Simulation summary

Q: What does r2SCAN give for orthorhombic Sc2CdN (Cmcm, #63) (remark: the magnetic order is undecided)?
A: The magnetization M is 0.0 Bohr magnetons per atom.

Task: estimate the r2SCAN+U result for pyroxene CaMnGe2O6.
Answer: magnetization M 0.0 Bohr magnetons per atom